DFT results

Crystal  Case  Functional  Remark  Minimum bond length at the C atom (C–N bond) [Å]  Bader partial charge of C [e]
interstitial C in a heterostructure of amorphous HfO$_2$ between TiN(001) electrodes carrying 5.2 extra O per square nanometre  in the outermost electrode plane at interface 1, 8.6×10¹³ cm⁻²  DFT (r2SCAN)  one site in one model; includes another atom's leaving its site  1.32  -0.45